Q: What does r2SCAN+rVV10 give for Ti(NMe2)4 adsorbed on hydroxylated rutile SnO2(110), with 4.7 terminal OH and 4.7 bridging OH per nm² (intact molecule, surface coverage 0.78 nm^-2) (remark: the gap nearly closes, so it's sensitive to the cell and method; at best metastable, as a reacted form is lower in r2SCAN+rVV10)?
A: The Q_Bader(adsorbate), net is 0.15 e and the E_vac(after adsorption) − E_vac(before adsorption) is -0.64 eV.

Task: estimate the r2SCAN+rVV10 result for trisilylamine adsorbed on fluorinated anatase TiO2(101), with 5.2 terminal F and 5.2 bridging F per nm² (intact molecule, surface coverage 0.86 nm^-2) (remark: the gap nearly closes, so it's sensitive to the cell and method; at best metastable, as a reacted form is lower in r2SCAN+rVV10).
Answer: Q_Bader(adsorbate), net 0.06 e and E_vac(after adsorption) − E_vac(before adsorption) -0.06 eV

Task: estimate the rev-vdW-DF2 result for Hf(NH2)F3 adsorbed on the Hf/N termination of HfN(100).
Answer: adsorbate net charge from Bader charge analysis -0.68 e, adsorbate-induced work function change, one adsorbate per 1.03 nm² -0.15 eV and largest harmonic frequency of the adsorbed species 3435 cm⁻¹

Task: estimate the rev-vdW-DF2 result for NH2NH adsorbed on Ru(0001) precovered with 2.9 CH2CHCH2 per nm² (1.02 nm² cell).
Answer: adsorbate net charge from Bader charge analysis -0.32 e, work function shift upon adsorption -0.40 eV and largest harmonic frequency of the adsorbed species 3335 cm⁻¹

Q: What does rev-vdW-DF2 give for SiH2I on Si-terminated CoSi2(111) with 3.4 acac nm⁻² preadsorbed (1.49 nm² cell, acac: acetylacetonate) (remark: the surface itself rearranges; the layer rearranges into a higher form than its reference, and a lower one may exist; the layer has a lower arrangement that the search missed)?
A: The adsorbate net charge from Bader charge analysis is -0.24 e, the work function shift upon adsorption is 0.16 eV and the largest harmonic frequency of the adsorbed species is 2147 cm⁻¹.

Q: What does rev-vdW-DF2 give for Al(CH3)2Cl(ads) on (Al,Co)-terminated CoAl(110) with CH2CHCH2(ads) already present at 3.3 nm⁻² (supercell area of 0.91 nm²)?
A: The adsorbate net charge from Bader charge analysis is -0.07 e, the work function shift upon adsorption is 0.45 eV and the largest harmonic frequency of the adsorbed species is 3027 cm⁻¹.

Q: What does rev-vdW-DF2 give for SiH3CH3/PF3-covered tetragonal MoSi2(112) (Si-terminated, 4.0 PF3/nm²) (supercell area of 1.24 nm²) (remark: the surface itself rearranges; the layer rearranges into a lower form than its reference; the layer has a lower arrangement that the search missed; the search may have missed a lower arrangement of the layer)?
A: The adsorbate net charge from Bader charge analysis is 0.10 e, the work function shift upon adsorption is -0.48 eV and the largest harmonic frequency of the adsorbed species is 3041 cm⁻¹.

Q: What does rev-vdW-DF2 give for CH2CHCH2-precovered (5.2 nm⁻²), Si-terminated NiSi2(111) with adsorbed SiH3SiHSiH3 (supercell area of 1.15 nm²) (remark: the surface itself rearranges; the layer has a lower arrangement that the search missed; the search may have missed a lower arrangement of the layer)?
A: The adsorbate net charge from Bader charge analysis is -0.08 e, the work function shift upon adsorption is 0.29 eV and the largest harmonic frequency of the adsorbed species is 2196 cm⁻¹.